Calculated properties

Task: estimate the r2SCAN+rVV10 result for Li4ZnSb2 (R3m).
Answer: magnetization M 0.0 Bohr magnetons per atom